Computed values

Calculations on gaseous AlH2Et⁺ (doublet, cation of: ethyldihydridoaluminium) with ωB97X-D3(BJ) yield a center-to-ligand Al-H separation of 1.554 angstrom, a center-to-ligand Al-C separation of 2.215 angstrom, an angle between the Al–C and Al–H bonds of 106 deg and a hydrogen–aluminum–hydrogen angle of 148 deg.
With ωB97X-D3(BJ), we obtain for gaseous AlH2(NEt2)⁺ (doublet, cation of: (diethylamido)dihydridoaluminium) a center-to-ligand Al-H separation of 1.560 angstrom, a d(Al–N) of 1.926 angstrom, a hydrogen–aluminum–hydrogen angle of 139 deg and an angle between the Al–H and Al–N bonds of 111 deg.
With ωB97X-D3(BJ), we obtain for gaseous AlH(OSiH3) (name: hydrido(siloxo)aluminium) a center-to-ligand Al-H separation of 1.603 angstrom, a d(Al–O) of 1.692 angstrom and an angle between the Al–H and Al–O bonds of 116 deg.
Calculations on gaseous AlH(AsH3)⁺ (doublet, cation of: (arsine)hydridoaluminium) with ωB97X-D3(BJ) yield a center-to-ligand Al-H separation of 1.578 angstrom, a d(Al–As) of 2.569 angstrom and an angle between the Al–As and Al–H bonds of 105 deg.
With ωB97X-D3(BJ), we obtain for gaseous AlH(OEt)⁺ (singlet, cation of: ethoxohydridoaluminium) a center-to-ligand Al-H separation of 1.541 angstrom, a d(Al–O) of 1.591 angstrom and an angle between the Al–H and Al–O bonds of 179 deg.
With ωB97X-D3(BJ), we obtain for the gas-phase ligand exchange AlF3 + SiH2Cl2 → AlHF2 + SiHCl2F an interatomic distance R(Al-H) of the newly created bond in the first product of 1.56 angstrom, a MBO(Al–H) for the new bond in the first product of 0.97, a net atomic charge of Al in the first product by Hirshfeld partitioning of 0.72 e, a distance between the newly bonded Si and F atoms in the second product of 1.59 angstrom, a Mayer bond order (MBO) of the newly formed Si–F bond in the second product of 1.15 and a charge on the silicon centre in the second product by Hirshfeld partitioning of 0.43 e.
Calculations on gaseous AlH2Ph (name: dihydrido(phenyl)aluminium) with ωB97X-D3(BJ) yield a center-to-ligand Al-H separation of 1.588 angstrom, a center-to-ligand Al-C separation of 1.938 angstrom, an angle between the Al–C and Al–H bonds of 119 deg and a hydrogen–aluminum–hydrogen angle of 121 deg.
Calculations on gaseous AlH2(OiPr)⁺ (doublet, cation of: dihydrido(isopropoxo)aluminium) with ωB97X-D3(BJ) yield a center-to-ligand Al-H separation of 1.558 angstrom, a d(Al–O) of 1.809 angstrom, a hydrogen–aluminum–hydrogen angle of 142 deg, a smallest angle between Al–H and Al–O bonds at the same Al atom of 108 deg and a maximum H–Al–O valence angle of 110 deg.